formula	space group	case	functional	remark	lowest Γ-point phonon frequency excluding acoustic modes (imaginary reported as negative) [cm^-1]
Mg2CoPtCu4	I4/mmm	-	r2SCAN meta-GGA	not the ground state	80.70
BaMg2Cu2	I4/mmm	+1.5% uniaxial strain along [001], other dimensions held	r2SCAN meta-GGA	-	93.38
TiRuRhMg	F-43m	-	PET-MAD-S 1.6 (machine-learned potential)	-	188.1
chalcopyrite MgGeP2	-	(100)-plane biaxial strain: +1%	r2SCAN meta-GGA	-	115.1
Au2Cu3AgIn2	C222	-	r2SCAN meta-GGA	-	41.02
In4GaP2Sb3	R3m	(0001)-plane biaxial strain: +0.8%	PET-OMat-S (machine-learned potential)	-	24.27
La2AlPb	Amm2	-	HSE06 hybrid DFT	-	76.58
YCo2Ag	P4/mmm	-	MACE-MPA-0 (machine-learned potential)	-	73.07